Calculated properties

a-Ga2O3, O atom (bonded to 4 Ga; 2.79 Å from the defect) at an O vacancy holding two H (charge 0; as two H on metals; the missing O was bonded to 3 Ga; nearest metals Ga at 1.6 Å, Ga at 1.8 Å, Ga at 2.7 Å, Ga at 2.8 Å and Ga at 3.4 Å) | DFT (r2SCAN) (remark: such values missed their lab check; a learned potential made the glass) | ¹⁷O NMR quadrupolar coupling parameter C_Q 2.43 MHz | asymmetry parameter of the nuclear quadrupole interaction 0.46
the gas-phase dissociative electron attachment e⁻ + MoCpMe2 → MoMe2⁻ + Cp | r2SCAN-D4//ωB97X-D3(BJ) (remark: not checked against measurements; a ground state's spin is unsure) | thermodynamic threshold energy at 0 K 2.65 eV
AlH3I* → AlH2I* + H* on Al/Sc-terminated Al3Sc(111) | rev-vdW-DF2 (remark: this method puts whole depositions too far uphill; a pose with a barely broken bond is lower) | energy of reaction with all species adsorbed separately -0.76 eV
reaction [VOF2(H2O)3]⁺ + HF ⇌ [VOF2(HF)(H2O)2]⁺ + H2O in aqueous solution | DLPNO-CCSD(T)/CBS//B3LYP-D4 plus ωB97M-V/SMD solvation with no outer waters (remark: not checked against measurements, and ωB97M-V/SMD's mean absolute error on binding constants is 8.1 log units) | log10(K_eq) at T = 25 °C -5.5
polar orthorhombic ZrO2 (space group Pca2_1) with 6.25% of the cations replaced by Ca and 6.25% by W, fully relaxed Zr28Ca2W2O64 supercell, one special quasi-random structure | r2SCAN+rVV10 (remark: not checked against measurements) | calculated band gap (counting any defect levels) 2.98 eV
Si-I, copper at a substitutional site, lowest-energy configuration for each charge state | hybrid DFT (HSE06) (remark: the spin is unsure) | relaxation volume ΔV_rel of the +1 charge state, Fermi energy at the valence band edge -2.8 Å³ | relaxation volume for q = +1, E_F at the CBM -5.6 Å³ | biaxial strain coefficient of the defect formation energy ((001) plane, tensile positive), lowest value over all orientations, charge state +1, Fermi energy at the valence-band edge -67 meV/% | max. slope of formation energy vs. (001) biaxial tensile strain across orientational variants of the defect, q = +1, E_F = VBM 197 meV/% | minimum ∂E_form/∂ε over orientations, uniaxial tension along [110] with lateral relaxation, charge state +1, Fermi level at E_v -31 meV/% | max. dE_f/dε over orientations (uniaxial stress ∥ [110], tensile ε > 0, q = +1, E_F = E_VBM) 92 meV/%
bare W(110), bis(ethylbenzene)molybdenum adsorbed on a full inhibitor layer of trimethoxy(propyl)silane (bound by Si(nPr)(OMe)3 → SiC5H13O2* + CH2O* + ½ H2; 2.0 per nm²), 1.48 nm² cell | transition-state theory on rev-vdW-DF2//r2SCAN+rVV10 (remark: not checked against measurements; the reference layer relaxed to a lower form; with estimated vibrations) | Arrhenius activation energy of molecular desorption at 250 °C 0.65 eV | decadic logarithm of the molecular desorption rate constant in s⁻¹ at 150 °C 10.7 | decadic logarithm of the molecular desorption rate constant in s⁻¹ at 250 °C 12.2
In-Ga-Zn oxide (amorphous, 5:1:3 metal atomic ratio), Zn atom (bonded to 4 O; 3.58 Å from the defect) at an O vacancy (charge +2; the missing O was bonded to 1 In, 1 Ga and 2 Zn; nearest metals Zn at 2.0 Å, Zn at 2.3 Å, In at 2.6 Å, Ga at 2.9 Å and Ga at 3.2 Å) | HSE06 on r2SCAN geometries (remark: such values missed their lab check; a learned potential made the glass; includes a lasting rearrangement of the glass) | ⁶⁷Zn NMR quadrupolar coupling parameter C_Q 16.9 MHz
amorphous phase of InGaZnO4 (3 K/ps quench), O atom (bonded to 2 In and 1 Ga; 3.74 Å from the defect) at interstitial H (charge +1; as a hydroxyl; nearest metals In at 2.3 Å, Zn at 2.4 Å, Zn at 2.4 Å, Ga at 2.7 Å and In at 2.8 Å) | DFT (r2SCAN) (remark: not checked against measurements; a learned potential made the glass; includes a lasting rearrangement of the glass; without the cell's charged background, about 0.2 eV higher per unit of positive charge; with the core hole its sign may differ) | O 1s binding energy shift in the initial-state approximation, relative to the O mean in the pristine film -0.49 eV | initial-state O 1s core-level binding energy shift relative to the same atom in the defect-free structure 0.15 eV
β-Si3N4, scandium on the silicon site, lowest-energy configuration for each charge state | DD-r2SCAN (remark: not checked against measurements) | relaxation volume in charge state 0 12.2 Å³
isolated neutral He–Fe diatomic system, classical trajectories on the repulsive branch of the lowest potential curve found, at the stated c.m. energy | scalar-relativistic CCSD(T) (remark: not checked against measurements) | elastic momentum-transfer cross section Q_m at 100 eV 1.15 Å² | elastic momentum-transfer cross section Q_m at 300 eV 0.553 Å² | elastic momentum-transfer cross section Q_m at 1000 eV 0.221 Å² | elastic momentum-transfer cross section Q_m at 3000 eV 0.0760 Å²
TS of the ligand exchange SiHCl3(g) + AlI3(g) → SiHCl2I(g) + AlClI2(g), singlet-state reaction | ωB97X-D3(BJ) | imaginary frequency magnitude 113 cm⁻¹ | total Hirshfeld charge of the reactant 1 fragment 0.03 e
the aqueous cleavage of the Si-O bond of Si(OSiH3)(OH)2-OH (a cluster model of SiO2) by F⁻, 3 further explicit waters, etchant at 1 mol/L, associative path | PBE0-D3(BJ)/SMD//B3LYP-D4 (remark: this method missed its lab check; the change with temperature is unreliable) | log10 of the reaction rate per bond in 1/s from the Eyring equation at 80 °C with 1 M etchant -0.5
coherent epitaxial Fe film on Ta(110) | rev-vdW-DF2 (remark: the same calculation in r2SCAN+rVV10 missed its lab check on wetting) | ΔE_f (ML 1) per atom vs. unstrained bulk metal, negative for wetting 0.14 eV | ΔE per atom for adding monolayer 2 from unstrained bulk metal 0.22 eV | ΔE per atom for adding monolayer 3 from unstrained bulk metal 0.41 eV | change in surface free energy from the first ML at 0 K, with the metal chemical potential set to the bulk metal 0.28 J/m2 | monolayer binding energy per adatom, relative to atoms in vacuum, for the first ML (> 0 if bound) 4.90 eV | energy per atom to bury the first monolayer beneath the top substrate layer 0.06 eV
AlHI_ads → AlH_ads + I_ads on aluminum-terminated Al3Ta(110) | harmonic transition-state theory on RPBE//rev-vdW-DF2 | log10(k_1/s⁻¹), forward step, T = 200 °C 7.5 | log10(k_1/s⁻¹), forward step, T = 300 °C 8.4 | log10(k_1/s⁻¹), forward step, T = 400 °C 9.0 | log10(k_rev/s⁻¹) at 300 °C, per site at unit coverages 11.0
(001)-oriented polar orthorhombic Hf0.5Zr0.5O2 (space group Pca2_1) between short-circuited (110)-oriented tungsten electrodes, 8 cation planes thick, ordered alloy, bcc W strained to fit the film, abrupt single-domain model, polarization counted from cubic fluorite, with Nb in place of all the outermost cations and 1/2 O added for each outermost cation at its top interface, polarized toward the top interface, planes counted from the interface that the polarization points away from | r2SCAN+rVV10 (remark: not checked against measurements) | DOS at the Fermi level in cation layer 1 0.10 per eV per cation | DOS at the Fermi level in cation layer 2 0.0061 per eV per cation | DOS at the Fermi level in cation layer 3 0.00031 per eV per cation | DOS at the Fermi level in cation layer 4 2.8e-05 per eV per cation | DOS at the Fermi level in cation layer 5 7.4e-05 per eV per cation | DOS at the Fermi level in cation layer 6 0.00090 per eV per cation